DFT results

We ran r2SCAN on Rb₂CaBr₂I₂ (I4/mmm) and found that its enthalpy of formation is -2.11 eV per atom. When B₄AsP₃ (P-43m) is calculated with AM05 (remark: doubtful), the one-third of the trace of the high-frequency dielectric tensor is 9.512 and the mean long-wavelength refractive index is 3.084.